First-principles data

Formula	Space group	Theory	V/N [Å³ per atom]
Mn2NbGa	P4/mmm	r²SCAN	14.8